Computed values

## Ru at the Σ3 (112)[1-10] coherent twin boundary in bcc W, substituting for W, 2.71 solute atoms per nm²
PBEsol with spin–orbit coupling + Landauer transport results
remark: the same calculation in r2SCAN missed its lab check on pure metals' clean boundaries; the functionals differ widely on the added resistance; may not be converged
excess specific resistance relative to the clean boundary: 0.040 fΩ m²
area-normalized resistance: 1.23 fΩ m²
R̄: 49.0 %
Landauer conductance per unit cross-sectional area: 0.3981 ×10¹⁵ S/m²

## Ti impurity in a Σ3 [1-10](112) symmetric tilt boundary of FCC Rh, substituting for Rh, 1.41 solute atoms per nm²
LAK + Landauer transport results
remark: the same calculation in r2SCAN missed its lab check on pure metals' clean boundaries; may not be converged
excess specific resistance relative to the clean boundary: 0.044 fΩ m²
area-normalized resistance: 0.391 fΩ m²
R̄: 47.8 %
Landauer conductance per unit cross-sectional area: 1.220 ×10¹⁵ S/m²